Computed values

DFT-HSE06 run on m-HfO2, W(Hf)-C(O), in its lowest form at each charge (remark: the supercell may bias an open shell's anisotropy; its two charges lie on unlike sites or axes; not checked against measurements) finished: CTL (-1/-2) referenced to the valence band edge, cell volume changed hydrostatically by -1.5% = 5.049 eV, CTL (-1/-2) referenced to the valence band edge, cell volume changed hydrostatically by +1.5% = 4.971 eV, defect level E(-1/-2) − Ev, (001) biaxial strain of -2% = 5.271 eV, defect level E(-1/-2) − Ev, (001) biaxial strain of +2% = 4.782 eV, defect level E(-1/-2) − Ev, uniaxially stressed along [100] to -1% strain = 5.070 eV, defect level E(-1/-2) − Ev, uniaxially stressed along [100] to +1% strain = 4.932 eV